- Cd6Te5Se (#8): GLLB-SC electron band mass 0.09 mₑ
- Sb4Se3Te3 (#6): PET-OMat-S+D3(BJ) (machine-learned potential) ΔEf -0.17 eV/atom
- ThGe2 (Cmmm), Ba substituting for Th, 25% Ba: r²SCAN DOS near EF (about ±0.4 eV) 0.418 states/eV per atom
- LiDyS2 (#166), (11-20) face, 3.9 Å thick: MACE-MPA-0 (machine-learned potential) surface energy per unit area 0.68 J/m^2
- SeS (#5): LDA (remark: doubtful: the cell and its end members may not have kept one structure) ΔE_mix vs. P3121 Se and P3121 S 33.84 meV per atom
- Pd4Ga19Pb (#83): r²SCAN+rVV10 (remark: doubtful) DOS near EF (about ±0.4 eV) 0.231 states/eV per atom
- Cd3F2Br4 (I4/mmm): PBE C33 88.01 GPa, C44 3.49 GPa
- dhcp Al, (10-10) face, 12.4 Å thick: LDA surface energy per unit area 1.07 J/m^2; vs lab value: Al (Fm-3m): mean surface energy = 0.98 J/m² (solid-vapor surface)
- CuAu-ordered GaAlN2, neutral Ga-on-Al antisite, simulation box of 32 atoms: PBE0 calculated largest gap near EF 4.806 eV, calculated electronic gap between occupied and empty levels 4.806 eV
- MoGaAs (#107), (100) face, 4.9 Å thick: r²SCAN (remark: doubtful: it includes the strain energy of another functional's geometry) surface energy per unit area 1.59 J/m^2
- NbWSe4 (#187): GFN1-xTB (tight binding) DOS near EF (about ±0.4 eV) 0.574 states/eV per atom
- MoSeTe (P21/m), sheet, 2 layers: LDA WF 4.93 eV